First-principles data

formula & functional & remark & result & observed \\
\hline
R-3m MgB9N(0001) on C2/c Ta2O5(100) & r²SCAN+rVV10 with HSE06 band edges & - & valence band step from Ta$_2$O$_5$ to MgB$_9$N 2.49 eV; conduction band step from Ta$_2$O$_5$ to MgB$_9$N 0.153 eV & - \\
ScNiSb(110) on CuInSe$_2$(110) & r²SCAN+rVV10 with HSE06 band edges & - & valence band step from CuInSe$_2$ to ScNiSb 1.21 eV; conduction band step from CuInSe$_2$ to ScNiSb 0.831 eV & - \\
F-43m NdPdBi(100) on Pm-3m BaSnO3(100) & r²SCAN+rVV10 with HSE06 band edges & 4f levels left out & valence band step from BaSnO$_3$ to NdPdBi 3.34 eV; conduction band step from BaSnO$_3$ to NdPdBi 0.972 eV & - \\
CuGaO$_2$(01$\bar{1}$2) on NbFeSb(100) & r²SCAN+rVV10 with HSE06 band edges & - & valence band step from NbFeSb to CuGaO$_2$ -1.33 eV; conduction band step from NbFeSb to CuGaO$_2$ -0.148 eV & - \\
RhF$_3$(10$\bar{1}$4) on SrO$_2$(001) & r²SCAN+rVV10 with HSE06 band edges & - & valence band step from SrO$_2$ to RhF$_3$ 0.575 eV; conduction band step from SrO$_2$ to RhF$_3$ -0.927 eV & - \\
F-43m BN(110) on P-3m1 Er2O2Se(01-11) & r²SCAN+rVV10 with HSE06 band edges & 4f levels left out & valence band step from Er$_2$O$_2$Se to BN -1.60 eV; conduction band step from Er$_2$O$_2$Se to BN 1.22 eV & - \\
trigonal GeO$_2$(10$\bar{1}$0) on LaBO$_3$(011) & r²SCAN+rVV10 with HSE06 band edges & - & valence band step from LaBO$_3$ to GeO$_2$ -1.77 eV; conduction band step from LaBO$_3$ to GeO$_2$ -3.08 eV & - \\
CaMgC$_2$O$_6$(10$\bar{1}$4) on KAlF$_4$(001) & r²SCAN+rVV10 with HSE06 band edges & - & valence band step from KAlF$_4$ to CaMgC$_2$O$_6$ 0.309 eV; conduction band step from KAlF$_4$ to CaMgC$_2$O$_6$ -2.19 eV & - \\
ThOSe(001) on MoSe$_2$(0001) & r²SCAN+rVV10 with HSE06 band edges & - & valence band step from MoSe$_2$ to ThOSe -0.893 eV; conduction band step from MoSe$_2$ to ThOSe -0.983 eV & - \\
ZnGa$_2$O$_4$(100) on MoO$_3$(100) & r²SCAN+rVV10 with HSE06 band edges & - & valence band step from MoO$_3$ to ZnGa$_2$O$_4$ 0.166 eV; conduction band step from MoO$_3$ to ZnGa$_2$O$_4$ 1.38 eV & - \\
Pnma SnSe(100) on I41/amd YVO4(110) & r²SCAN+rVV10 with HSE06 band edges & - & valence band step from YVO$_4$ to SnSe 3.88 eV; conduction band step from YVO$_4$ to SnSe 0.407 eV & - \\
KNiF$_3$(100) on GaAs(100) & r²SCAN+rVV10 with HSE06 band edges & - & valence band step from GaAs to KNiF$_3$ -2.73 eV; conduction band step from GaAs to KNiF$_3$ 2.21 eV & - \\
CaSb$_2$O$_6$(10$\bar{1}$1) on SrMoO$_4$(101) & r²SCAN+rVV10 with HSE06 band edges & - & valence band step from SrMoO$_4$ to CaSb$_2$O$_6$ -0.664 eV; conduction band step from SrMoO$_4$ to CaSb$_2$O$_6$ -1.04 eV & - \\
PrAlO$_3$(11$\bar{2}$0) on InP(110) & r²SCAN+rVV10 with HSE06 band edges & 4f levels left out & valence band step from InP to PrAlO$_3$ -2.89 eV; conduction band step from InP to PrAlO$_3$ 1.18 eV & - \\
MgO(100) on BaSe$_3$(100) & r²SCAN+rVV10 with HSE06 band edges & - & valence band step from BaSe$_3$ to MgO -0.942 eV; conduction band step from BaSe$_3$ to MgO 3.89 eV & - \\
trigonal Si$_3$N$_4$(10$\bar{1}$0) on ZrOS(110) & r²SCAN+rVV10 with HSE06 band edges & - & valence band step from ZrOS to Si$_3$N$_4$ -0.0107 eV; conduction band step from ZrOS to Si$_3$N$_4$ 2.65 eV & - \\
Pb3O4 (110) deposited on Cs2PtCl6 (111) & r²SCAN+rVV10 with HSE06 band edges & - & valence band step from Cs$_2$PtCl$_6$ to Pb$_3$O$_4$ 1.78 eV; conduction band step from Cs$_2$PtCl$_6$ to Pb$_3$O$_4$ 0.366 eV & - \\
Lu$_2$WO$_6$(001) on YAlO$_3$(001), lattice match 2 & r²SCAN+rVV10 with HSE06 band edges & - & valence band step from YAlO$_3$ to Lu$_2$WO$_6$ -0.587 eV; conduction band step from YAlO$_3$ to Lu$_2$WO$_6$ -3.20 eV & - \\
F-43m InP(100) on P4/nmm SnO(001) & r²SCAN+rVV10 with HSE06 band edges & - & valence band step from SnO to InP -0.767 eV; conduction band step from SnO to InP 0.373 eV & - \\
GeF$_2$(100) on ZnSiN$_2$(010) & r²SCAN+rVV10 with HSE06 band edges & - & valence band step from ZnSiN$_2$ to GeF$_2$ 0.179 eV; conduction band step from ZnSiN$_2$ to GeF$_2$ 0.442 eV & - \\
LaCuO$_2$(01$\bar{1}$2) on CuGaS$_2$(101) & r²SCAN+rVV10 with HSE06 band edges & - & valence band step from CuGaS$_2$ to LaCuO$_2$ -1.37 eV; conduction band step from CuGaS$_2$ to LaCuO$_2$ 0.261 eV & - \\
ilmenite-type CaSnO$_3$(0001) on HfSe$_2$(0001) & r²SCAN+rVV10 with HSE06 band edges & - & valence band step from HfSe$_2$ to CaSnO$_3$ -0.930 eV; conduction band step from HfSe$_2$ to CaSnO$_3$ 2.87 eV & - \\
RbSmSe$_2$(10$\bar{1}$4) on BeO(11$\bar{2}$0) & r²SCAN+rVV10 with HSE06 band edges & 4f levels left out & valence band step from BeO to RbSmSe$_2$ 3.39 eV; conduction band step from BeO to RbSmSe$_2$ -3.69 eV & - \\
Sc$_2$O$_3$(110) on BAs(110) & r²SCAN+rVV10 with HSE06 band edges & - & valence band step from BAs to Sc$_2$O$_3$ -4.55 eV; conduction band step from BAs to Sc$_2$O$_3$ -0.616 eV & - \\
PtS(112) on MnTiO$_3$(10$\bar{1}$4) & r²SCAN+rVV10 with HSE06 band edges & - & valence band step from MnTiO$_3$ to PtS 1.15 eV; conduction band step from MnTiO$_3$ to PtS -0.636 eV & - \\
ZnO(11$\bar{2}$0) on cubic ZnS(110), lattice match 2 & r²SCAN+rVV10 with HSE06 band edges & - & valence band step from ZnS to ZnO -0.885 eV; conduction band step from ZnS to ZnO -1.77 eV & the interface of ZnS with ZnO: valence band offset 1.7 eV (ZnS's edge is the higher, film, 298 K, UPS), conduction band offset 2.15 eV (ZnS's edge is the higher, film, 298 K, derived from measured valence offset and band gaps, UPS plus band gaps) \\
F-43m CuI(111)A on R-3c Al2O3(0001), fit 2 & r²SCAN+rVV10 with HSE06 band edges & - & valence band step from Al$_2$O$_3$ to CuI 2.64 eV; conduction band step from Al$_2$O$_3$ to CuI -3.00 eV & - \\
PbClF(001) on MgO(100) & r²SCAN+rVV10 with HSE06 band edges & - & valence band step from MgO to PbClF -1.85 eV; conduction band step from MgO to PbClF -4.26 eV & - \\
P63mc GaN(0001)A on P63/mmc InGaO3(0001) & r²SCAN+rVV10 with HSE06 band edges & - & valence band step from InGaO$_3$ to GaN 0.489 eV; conduction band step from InGaO$_3$ to GaN 0.391 eV & - \\
Pm-3m KMgF3(100) on C2/m Y2Si2O7(110) & r²SCAN+rVV10 with HSE06 band edges & - & valence band step from Y$_2$Si$_2$O$_7$ to KMgF$_3$ -2.21 eV; conduction band step from Y$_2$Si$_2$O$_7$ to KMgF$_3$ 0.972 eV & - \\
BaSrTi$_2$O$_6$(100) [perovskite (110)] on CuGaSe$_2$(110) & r²SCAN+rVV10 with HSE06 band edges & - & valence band step from CuGaSe$_2$ to BaSrTi$_2$O$_6$ -2.79 eV; conduction band step from CuGaSe$_2$ to BaSrTi$_2$O$_6$ -0.849 eV & - \\
CaSe(100) on BaB$_2$O$_4$(11$\bar{2}$0) & r²SCAN+rVV10 with HSE06 band edges & - & valence band step from BaB$_2$O$_4$ to CaSe 3.03 eV; conduction band step from BaB$_2$O$_4$ to CaSe -0.849 eV & - \\